Simulation summary

LDA run on Ruddlesden-Popper Ba2S4Zr, (001) plane strained biaxially by -1% finished: calculated energy gap = 0.33 eV